Calculated properties

HSE06 hybrid DFT gives near-interfacial V_O defect with one H atom added, a-ZrO$_{2}$ on a-Al$_{2}$O$_{3}$ (depth in a-ZrO$_{2}$ = 5.4 Å, relative to interface 1) (remark: one site in one model; its depth differs with its charge; this method missed its lab check) an isotropic Zr-91 hyperfine coupling constant of the atom with the largest spin density, charge state 0 of -29.7 MHz. r2SCAN+rVV10 gives the band of the bend of OH bonded to Hf and Si (one mode per cell) at the reacting site before the step O-H* + O-HfCl3* → (O)2HfCl2* + HCl (earlier: HfCl4 binds at O-H and loses Cl as HCl) on Si(100)-(2×1), with one OH and one H on each dimer, and every OH on the same side of the row (1.2 nm² cell) (remark: not checked against measurements) an absolute IR intensity A per cell (E-field perpendicular to the surface) of 130 km/mol. PBEsol ΔSCF on r2SCAN geometries predicts that an N atom (bonded to 5 Ta at 2.08 to 2.22 Å; 2.1 Å from the defect's centre; 1.5 Å into the electrode from the electrode's outer plane) at interstitial H (3.2 Å into the electrode from the electrode's outer plane) in a stack of amorphous HfO2 between TaN(001) electrodes with 4.8 more O per nm² (remark: atoms' shifts narrowly missed their lab check; one small model of the interface; the stack has a lower, rebuilt form) has a change in the same atom's N 1s binding energy on introducing the defect of -0.82 eV, an initial-state contribution to the N 1s core-level shift relative to the same atom without the defect of -0.94 eV and a N 1s chemical shift due to final-state effects, relative to the same atom in the defect-free system of 0.12 eV. rev-vdW-DF2//r2SCAN+rVV10 predicts that the etch reaction NiO(s) + 2 HCl(g) + 2 CO(g) → NiCl2(CO)2(g) + H2O(g) of NiO(s) in Fm-3m (remark: only r2SCAN+rVV10 has a lab check's verdict) has an overall reaction energy, normalised to the number of atoms removed of -1.79 eV. RPBE gives a single H adatom on Pd(111) (remark: not checked against measurements; the slab's magnetism may be an artefact) an E$_{b}$ of the adatom relative to the free atom (negative = bound) of -2.748 eV. HSE06 hybrid DFT predicts that the P_Si substitution at a Si dangling-bond site with two N and one O neighbours, near the Si$_{2}$N$_{2}$O/Si(001) interface (depth in a-Si$_{2}$N$_{2}$O = 3.5 Å, relative to interface 1) (remark: one site in one model; not checked against measurements) has a passivation reaction energy (negative if exothermic) exchanging atoms with black P and Si (Fermi level at mid-gap of Si) of 0.09 eV. TASK on r2SCAN+rVV10 geometries predicts that a short-circuited Ta(110)/HfO$_{2}$(001)/Ta(110) capacitor with a polar Pca2_1 film (t = 8 cation planes, Ta (bcc) strained to film, abrupt, single-domain, P relative to Fm-3m fluorite) (remark: the same calculation in r2SCAN+rVV10 missed its lab check; includes any change in the interface's bonding) has a ferroelectric modulation of the electron barrier height (polarisation away from minus towards the electrode) of -0.72 eV. r2SCAN meta-GGA predicts that a Zn atom (bonded to 4 O; 3.72 Å from the defect) at an O vacancy holding one H (charge +1; as H on metal; the missing O was bonded to 1 Ga and 3 Zn; nearest metals Ga at 1.9 Å, Zn at 2.1 Å, Zn at 2.7 Å, Ga at 2.8 Å and Zn at 3.1 Å) in Ga-Zn-O in the amorphous phase (Ga:Zn at. ratio 1:1) (remark: not checked against measurements; a learned potential made the glass; without the cell's charged background, about 0.2 eV higher per unit of positive charge; with the core hole its sign may differ) has an initial-state Zn 1s core-level binding energy shift relative to the Zn average in the defect-free film of -0.29 eV and an initial-state zinc 1s core-electron binding energy minus that of the same atom without the defect of 0.06 eV. transition-state theory with Eckart tunneling on ωB97M-V//ωB97X-D3(BJ) gives the gas-phase protolysis HfH2(CH3O)2 + H2 → HfH3(CH3O) + CH3OH (remark: this method missed its lab check on rates; in ωB97M-V at 300 °C it's limited by the products' separation, so only an upper bound) a log10(k$_{∞}$/k$_{coll}$) at 100 °C of -26.7, a log10(k$_{∞}$/k$_{coll}$) at 200 °C of -20.9, a log10(k$_{∞}$/k$_{coll}$) at 300 °C of -17.3 and a log10(k$_{∞}$/k$_{coll}$) at 400 °C of -15.1. r2SCAN meta-GGA gives Cu migration by the vacancy mechanism in Ni3Si in Pm-3m (on Ni's site, paired with a vacancy of Ni) (remark: this method missed its lab check; an upper bound) an activation energy of diffusion at a fixed vacancy concentration of 1.06 eV. optB88-vdW//rev-vdW-DF2 gives H loss from adsorbed CH$_{3}$CH$_{2}$OH to give CH$_{2}$CH$_{2}$OH* and H* on Ir(111) after preadsorption of 1.9 C5H5 per nm² (surface cell area 1.61 nm²) (remark: not checked against measurements; the layer has a lower arrangement that the search missed) a ΔE$_{rxn}$ (species adsorbed separately) of -0.08 eV. r2SCAN meta-GGA gives Ta on Al's site in alpha-Al2O3 in R-3c (net spin 3 μB at charge -1 and 2 μB at charge -2) a total mass-weighted distortion ΔQ (-1/-2) of 6.38 amu^½ Å and a largest atom displacement on changing charge state, -1/-2 of 1.08 Å. ωB97M-V/SMD//B3LYP-D4 predicts that H$_{3}$PO$_{4}$-mediated Si–N bond breaking with H$_{3}$O⁺ participation in the Si(OH)$_{2}$F-NHSiH$_{3}$ cluster model of SiN_x in aqueous media (with 3 extra water molecules treated explicitly, 1 mol L⁻¹ preassembled etchant, via an associative pathway) (remark: this method missed its lab check) has an electronic complexation energy (reactant complex minus separated reactants) of -47.8 kJ mol⁻¹, an electronic energy of transition state 1 (silicon–oxygen bond formation) referenced to the infinitely separated reactants of -49.4 kJ mol⁻¹, a ΔE$_{elec}$ of the intermediate (adduct) vs. separated reactants of -72.3 kJ mol⁻¹, an electronic energy of the second transition state (Si–N bond breaking with 2 hydrogen transfers) with respect to the isolated reactants of -54.7 kJ mol⁻¹ and a ΔE$_{el}$(separated reactants → product complex) of -116.6 kJ mol⁻¹. DFT-LDA gives ZB GaN containing 4.17% lithium and 4.17% niobium (cation basis) (σ = 0, single SQS configuration, Ga$_{44}$Li$_{2}$Nb$_{2}$N$_{48}$) (remark: not checked against measurements) an energy relative to the wurtzite phase of 41.9 meV per formula unit. HSE06 ΔSCF on r2SCAN+rVV10 geometries gives a surface Hf atom (bonded to 5 O, and to F of the adsorbate; 0.9 Å below the adsorbate-free surface's top heavy atom) beside intact adsorbed WF6 on bare monoclinic-phase HfO$_{2}$ (001) substrate (adsorbate coverage of 0.95 per nm²) (remark: its lab check passed, but had no case like this; the surface is metastable, as it has a lower form; at best metastable, as a reacted form is lower; a bond of the surface opens; less sure for a transition metal in a compound) a binding energy offset of the hafnium 4f7/2 photoemission peak from the substrate's own peak of 0.15 eV. r2SCAN meta-GGA gives a substitutional nitrogen impurity at the oxygen site in anatase titanium dioxide (net magnetization 2 μB (q = +3), 1 μB (q = +2), metastable geometry for q = +3) (remark: one charge is never the lowest (negative U); a lower electronic state was found; such energies were too low in their lab check) a vertical transition energy for radiative electron capture, initial charge state +3 of 0.53 eV. B2GP-PLYP-D3(BJ)//ωB97X-D3(BJ) predicts that the gas-phase dissociative electron attachment e⁻ + Co(iPr-amd)2 → Co(iPr-amd)⁻ + iPr-amd (iPr-amd: N,N'-diisopropylacetamidinato) (remark: not checked against measurements; a ground state's spin is unsure) has a thermochemical threshold at 0 K of 4.16 eV. HSE06 on r2SCAN geometries gives an O atom (neighbours In at 2.08 Å (which has 4 O), In at 2.10 Å (5 O), In at 2.17 Å (6 O); 2.49 Å from the defect) at interstitial H (charge -1; as H on metal; nearest metals In at 1.8 Å, In at 1.9 Å, In at 2.1 Å, Zn at 3.1 Å and In at 3.4 Å) in amorphous In-Zn oxide (In:Zn = 5:1) (remark: such values missed their lab check; a learned potential made the glass; the structure isn't a minimum in HSE06; usually not the lowest form at this charge) a NQCC C_Q for ¹⁷O of 5.68 MHz and an EFG tensor asymmetry of 0.39. r2SCAN+rVV10 gives the reaction Si-N + HCl → Si-Cl + H-N of one molecule with one Si-N bond in amorphous hydrogenated silicon-rich nitride (SiN:H) with 13 atomic percent hydrogen (simulation cell Si$_{52}$N$_{56}$H$_{16}$) (bond selected as typical, Si–N distance 1.71 Å, first shell of 4 N for the attacked Si and 3 Si for the leaving N, Si–N–Si angles involving the bond 105°, 117°) (remark: this method missed its lab check on reaction energies; the glass is a bond-switching model; the attacked bond doesn't fully break) an energy of reaction from the separated gas molecule and glass, negative when energetically favored of 0.96 eV. r2SCAN ΔSCF on r2SCAN+rVV10 geometries gives a surface W atom (bonded to H and 10 W, and to C of the adsorbate; level with the adsorbate-free surface's top heavy atom; one of 4 alike) beside the adsorbed product of the step AlMe2* → AlMe* + Me* (earlier: AlMe3 monomer dissociates at its bond to Me) on bare W(110) (coverage 0.88 per nm²) (remark: its lab check passed, but had no case like this; the product may have lower forms) a W 4f7/2 core-level binding energy relative to E$_{F}$ (calibrated against one experimental peak) of 31.24 eV, a binding energy offset of the tungsten 4f7/2 photoemission peak from the substrate's own peak of -0.15 eV, a ΔBE_initial(W 4f7/2) vs. substrate peak of 0.02 eV and a final-state contribution to the W 4f7/2 core-level shift relative to the substrate peak of -0.17 eV. RPBE//rev-vdW-DF2 gives the reaction 5 MoF5(g) + 34/3 SiH3CH3(g) → Mo5Si3(s) + 25/3 SiF3CH3(g) + 31/2 H2(g) + 3 CH4(g) (remark: this method missed its lab check, putting depositions too far uphill) a ΔE$_{rxn}$ (electronic) of -31.52 eV, a reaction free energy at 200 °C with each gas at 1 bar of -35.48 eV, a reaction free energy at 300 °C with each gas at 1 bar of -36.25 eV and a reaction free energy at 400 °C with each gas at 1 bar of -37.06 eV. r2SCAN+rVV10//rev-vdW-DF2 predicts that the reaction AlH(CH3)2* → Al(CH3)2* + H* on Al/Sc-terminated Al3Sc(111) precovered with 10.3 Sc per nm² (1.16 nm² cell) (remark: the same calculation in rev-vdW-DF2 missed its lab check on clean surfaces' barriers; the program warned about an electronic state; it may split as it lands; may include the slab's own magnetism) has a transition-state energy relative to the adsorbed reactant of 0.25 eV. r2SCAN meta-GGA predicts that substitutional Si on Mo sites at the MoSi$_{2}$(110)/TaN(0001) interface (tetragonal MoSi$_{2}$, Ta-terminated WC-type TaN) (substituting for Mo 1.0 Å from the interface plane, one antisite atom per 0.71 nm², matched at 4:9 surface cells, rotated by 0.1°, TaN strained by 2.8% and 2.5%) (remark: not checked against measurements; an idealized interface, with no sites tried inside the TaN) has a bulk-to-segregation-site energy difference for the solute, substitutional in bulk MoSi$_{2}$ as reference (negative = exothermic segregation) of -1.98 eV. r2SCAN meta-GGA predicts that the 99 O atoms in amorphous In-Ga-Zn oxide (In:Ga:Zn = 1:2:1) (defect-free, quenched sample 8) (remark: not checked against measurements; a learned potential made the glass) has an initial-state ΔBE(O 1s), avg. of the 5 atoms bonded to 3 In + 1 Ga vs. avg. of all O of 0.06 eV, an initial-state ΔBE(O 1s), avg. of the 14 atoms bonded to 1 In + 2 Ga vs. avg. of all O of 0.03 eV, a mean initial-state O 1s BE shift from the all-site mean for the 11 sites with 1 In, 2 Ga and 1 Zn nearest neighbours of 0.13 eV, a mean initial-state O 1s BE shift from the all-site mean for the 8 sites with 1 In, 1 Ga and 1 Zn nearest neighbours of -0.21 eV and a mean initial-state O 1s BE shift from the all-site mean for the 4 sites with 1 In, 1 Ga and 2 Zn nearest neighbours of 0.04 eV. r2SCAN on HSE06 geometries predicts that a substitutional calcium impurity at the yttrium site neighboring a substitutional zirconium impurity at the yttrium site in C-type yttrium oxide (charge -1, spin 1/2, on the Y site with 6 O at a mean 2.28 Å and the Y site with 6 O at a mean 2.28 Å, about C1 symmetry, nucleus: Y with 6 O at 2.27 to 2.33 Å, 3.82 Å from the atom with the most spin) (remark: hardly checked against measurements for such a metal; the orbital term is left out, and may be large; the isotropic part lacks core polarization) has an isotropic hyperfine constant a of yttrium-89 of -16.1 MHz and an axial component b of the ⁸⁹Y hyperfine tensor (where A∥ = a + 2b) of -1.13 MHz. r2SCAN meta-GGA predicts that a substitutional magnesium impurity at the gallium site neighboring beryllium in an interstitial position in wurtzite gallium nitride (in the q = +1 charge state) (remark: such values missed their lab check, which had only other elements) has an average initial-state Ga 2p core-level shift (CLS, binding-energy scale) from pristine bulk for 2 atoms in the shell 2.8 Å from the defect center, lower in value of the shell's 2 environments of 0.58 eV, an initial-state ΔE$_{B}$(Ga 2p) w.r.t. perfect crystal (avg. of 2 atoms at r = 2.8 Å from defect center, higher-valued of 2 site types at this r) of 0.88 eV, an initial-state Ga 2p BE shift vs. the perfect crystal (avg. of 2 atoms, 3.2 Å from defect center) of 0.67 eV, an initial-state Ga 2p core-level binding energy shift relative to the pristine crystal for an atom 3.7 Å from the defect center of 0.65 eV, an initial-state Ga 2p BE shift vs. the perfect crystal (avg. of 2 atoms, 3.9 Å from defect center) of 0.11 eV and an initial-state Ga 2p core-level binding energy shift relative to the pristine crystal for an atom 4.0 Å from the defect center of 0.13 eV. PBEsol ΔSCF on r2SCAN+rVV10 geometries gives an O atom (in C9H21O3Ti; bonded to C and Ti, and to In of the surface; one of 2 alike) of the adsorbed product of the step O-H* + Ti(OiPr)4 → O-Ti(OiPr)3* + iPrOH on surface-hydroxylated bixbyite-structured In$_{2}$O$_{3}$(111) bearing 3.4 bridge-bonded OH per nm² (adsorbate coverage of 0.56 per nm²) (remark: its lab check passed, but had no case like this; the product may have lower forms) an O 1s core-level binding energy (CLBE, from the surface's pre-adsorption vacuum level, aligned to one measured peak) of 535.88 eV and a binding energy offset of the oxygen 1s photoemission peak from the substrate's own peak of 1.83 eV. HSE06-D3//r2SCAN+rVV10 predicts that CF2 adsorbed on GaAs(110), with one OH on each top Ga and one H on each top As (coverage 0.74 per nm², intact) (remark: not checked against measurements; the surface is metastable, as it has a lower form; at best metastable, as a reacted form is lower in r2SCAN+rVV10; a bond of the surface opens) has an adsorption energy, negative when adsorption is favourable of -1.03 eV. DFT (PBEsol) gives perovskite SrHfO3 with 2 Er for Hf and 1 O vacancy in 8 formula units (lowest arrangement found, stress-free, space group Pm, pseudocubic axes a ≤ b ≤ c, single domain at 0 K and fixed strain) (remark: not checked against measurements) an a-axis relative permittivity between −1 and +1 MV/cm of 33.3, a dielectric polarisation induced along a by a 1 MV cm⁻¹ field of 2.86 μC/cm² and a stored energy density at 1 MV/cm along a of 1.43 J/cm³. DFT-LDA predicts that perovskite SrTiO3 with 4 Ba for Sr in 8 formula units (one quasi-random cell, (111) film at -2% biaxial strain, space group C2/c, pseudocubic axes a ≤ b ≤ c, single domain at 0 K and fixed strain) (remark: the same calculation in r2SCAN+rVV10 missed its lab check; a very soft mode makes the permittivity uncertain normal to the film; functionals disagree over twofold along one direction; functionals disagree on whether it's polar; for one orientation of the dopants; its symmetry isn't settled; omits the quantum motion that keeps real SrTiO3 non-polar) has a lowest principal static dielectric constant of 330, a middle eigenvalue of ε$_{static}$ of 406 and a lower bound on the highest principal static permittivity of 2300. PBEsol on HSE06 geometries predicts that a substitutional iron impurity at the gallium site neighboring a substitutional germanium impurity at the gallium site in monoclinic gallium oxide (charge 0, spin 2, on the Ga site with 4 O at a mean 1.84 Å and the Ga site with 6 O at a mean 2.00 Å, about C1 symmetry, nucleus: O with 1 Ge at 1.73 Å, 1 Ga at 1.97 Å and 1 Fe at 2.13 Å, 2.13 Å from the atom with the most spin) has an isotropic ¹⁷O HFCC of -13.2 MHz, a ¹⁷O anisotropic hfi parameter (A∥ − a)/2 of -1.86 MHz, a ¹⁷O C$_{Q}$ of -6.09 MHz and a site spin magnetisation (Voronoi-cell integration) of 0.057 electrons. PW6B95-D3(BJ)//ωB97X-D3(BJ) gives the gas-phase protolysis TaH2Cp2F + HF → TaHCp2F2 + H2 (remark: the same calculation in ωB97M-V missed its lab check on activation energies) a singlet TS enthalpy relative to isolated reactants (T = 298 K) of 37.7 kJ mol⁻¹.